First-principles data

Q: What does r2SCAN give for Cs2TlCl5 (I4mm, tetragonal) (+0.75% strain applied along the [110] axis)?
A: The calculated direct gap E_g,dir is 2.772 eV.

Q: What does TM give for CoNi2Ga (P4/mmm, tetragonal)?
A: The volume is 11.1 Å^3/atom.